Computed values

Calculations on Zr substituting for Mo in alpha-MoB2 [P6/mmm] (1 in 18) with r2SCAN+D3(BJ)+SOC yield a density of states within about 0.4 eV of the Fermi energy of 0.455 states/eV per atom.
Calculations on a neutral Cd vacancy (site 2 of 5) in Cd5ZnS3Se3 [Cm] (24-atom cell) with LDA (remark: doubtful) yield a total spin moment per cell of 0.396 μ_B and a maximum site-projected spin moment of 0.137 μ_B.
Calculations on a sheet of PdGeS3 with HSE03 (remark: doubtful: this method may have relaxed the cell to another structure than the given one) yield an ionization potential of 6.98 eV.
Calculations on a (111)-oriented surface of Sc₂Ir₆B [Fm3̄m, #225] (9.2 Å slab) with HSE06 yield a calculated Eg of 0.00 eV.
Calculations on a neutral Sc-on-Zn antisite in ScZnVO₄ [Imma, #74] (28-site supercell) with AM05 yield a density of states within about 0.4 eV of the Fermi energy of 0.300 states/eV per atom, a spin polarization near the Fermi level of 88.40 %, a total spin moment per cell of 8.976 μ_B and a maximum site-projected spin moment of 1.925 μ_B.
With r2SCAN, we obtain for Al substituting for Zn in Mg3Zn2 [C2/m] (1 in 12) a lattice constant a of 8.979 Å, a length of lattice vector b of 5.533 Å, a c-axis length of 4.460 Å, a mean dopant–neighbour distance over the 10 closest atoms of 2.903 Å and a volume change per atom of 0.818 %.
Calculations on MgZrIrIn [F4̄3m, #216] with r2SCAN yield a hole effective mass mh* harmonically averaged over directions of 0.543 m₀.
Calculations on a (010)-oriented surface of Sc₃Ga₂N₅ [Immm, #71] (4.4 Å slab) with PBEsol yield a calculated Eg of 1.17 eV.